Task: estimate the PET-OMAD-S (machine-learned potential) result for As2BiLa4Sb (space group P2/m, No. 10) (-1.2% uniaxial strain along [100]).
Answer: strain energy 0.330 meV per atom and σ_uniaxial (tensile > 0) -0.270 GPa

Q: What does MS-PBEl give for C3Mo2V2 (space group R3m, No. 160) (at 12 GPa)?
A: The calculated E_gap is 0.0 eV.

Task: estimate the HSE result for BaCu3O4 (space group Cmmm) (-2.25% uniaxial strain along [100]) (remark: doubtful).
Answer: magnetization M 0.1 μB per atom

Q: What does LDA give for BiK2Na (space group P63/mmc, No. 194)?
A: The atomic volume is 36 A^3/atom.

Task: estimate the optB88-vdW result for MgHg3Se2Te2 (space group Cmmm) (remark: doubtful: it includes the strain energy of another functional's geometry).
Answer: E_f -0.4 eV per atom

Task: estimate the CHGNet 0.3.0 (machine-learned potential) result for AgO4TaZn (space group I-4, No. 82) (remark: without LO-TO splitting).
Answer: highest Γ-point phonon frequency 772 cm-1

Task: estimate the sX-LDA result for VZrPtS6 (space group P3m1).
Answer: maximum local spin moment 1.655 Bohr magnetons

Q: What does HSE give for Co2MoSi3Ti3 (space group Amm2, No. 38) (+1% biaxial strain in the (001) plane)?
A: The calculated E_gap is 0.0 eV.

Task: estimate the PET-OMat-S (machine-learned potential) result for CoScSi2Ti (space group C2/m, No. 12).
Answer: atomic volume 15 A^3/atom

Q: What does r²SCAN give for B2N5Sc3 (space group I-4m2, No. 119) (remark: doubtful)?
A: The hole eff. mass (directional harmonic avg.) is 1.512 m₀.

Task: estimate the optB88-vdW result for WSnS4 (space group Cm) (remark: doubtful: it includes the strain energy of another functional's geometry).
Answer: E_f -0.5 eV per atom

Q: What does LDA give for NpSe (space group Fm-3m)?
A: The atomic volume is 22 A^3/atom.

Task: estimate the MACE-MPA-0 (machine-learned potential) result for NbMoCo4 (space group F-43m).
Answer: atomic volume 12 A^3/atom

Task: estimate the r²SCAN result for Pd7PbSb2 (space group Fmmm).
Answer: calculated E_gap 0.0 eV

Task: estimate the HSE06+D3 result for SbS2 (space group C2/m).
Answer: calculated E_gap 1.8 eV

Task: estimate the MS1 result for AsBiLa2 (space group P4/mmm, No. 123).
Answer: E_f -1.3 eV per atom